According to r2SCAN, the Sr(Ba) defect in Ba₂Au₄AlGe₃ (space group P-4m2, no. 115) (25% Sr substitution) has an a of 4.551 angstrom, a lattice constant c of 10.77 angstrom, a mean distance between the dopant and its 16 nearest neighbours of 3.476 angstrom and a change in average atomic volume of -1.513 %. According to r2SCAN, InAl₂B₃N₆ (space group Cm, no. 8) has an a of 12.07 angstrom, a cell parameter along the b axis of 2.792 angstrom and a lattice constant c of 6.825 angstrom. According to r2SCAN, the Li(Ga) defect in Ta₅Ga₂C₃ (space group R-3m, no. 166) (1 of 8 replaced) has an a of 3.101 angstrom, a lattice constant c of 48.90 angstrom, a mean distance between the dopant and its 12 nearest neighbours of 2.970 angstrom and a change in average atomic volume of 0.346 %. According to HSE06, KBiS₂ (potassium bismuth sulfide) (space group P-3m1, no. 164) has an a of 4.088 angstrom, a lattice constant c of 7.613 angstrom, a ρ of 4.705 g/cc, a ⟨dNN⟩ of 2.942 angstrom and a minimum interatomic distance of 2.842 angstrom.